Simulation summary

Formula & Space group & System & Theory & Remark & Result \\
\hline
Sn3Se5Te & No. 146 & - & HSE06+D3(BJ) & - & calculated direct gap E_g,dir 1.153 eV \\
VRuIrSi3 & No. 25 & - & GGA-PBEsol & - & DOS within ~0.2 eV of E_F 0.616 states/eV per atom \\
D022 NbAl3 & I4/mmm & -2% biaxial strain in the (110) plane & PET-OMAD-S (machine-learned potential) & - & average volume per atom 15.1 Å³/atom \\
CuNi2VS4 & P-42m & - & r²SCAN & - & density 4.050 g/cm3; average nearest-neighbor distance 2.222 Å; length of lattice vector a 5.260 Å; lattice parameter c 5.336 Å; mean Cu-site bond distance (CN = 4) 2.307 Å \\
Ga7AlN4P4 & No. 156 & sheared by +3.38% between the [0001] and [11-20] axes & r²SCAN & doubtful: the differences between the cells may be largely numerical noise or rounding & shortest Ga–neighbor distance in the first coordination shell 1.942 Å; distance from Ga to its farthest first-shell neighbor 2.357 Å \\
Ba2SeH2 & No. 139 & - & GGA-PBEsol & - & elastic modulus C13 22.53 GPa; elastic modulus C33 61.58 GPa; elastic modulus C44 14.72 GPa; ν_H 0.290; longitudinal acoustic velocity (polycrystalline average) 3.502 km s⁻¹; v_t (polycrystal) 1.904 km s⁻¹ \\
Lu2S2Te & No. 164 & - & r²SCAN & - & calculated bandgap energy 1.84 eV \\
BaMo2O4 & No. 74 & - & r²SCAN & - & net spin moment 0.00 Bohr magnetons per atom \\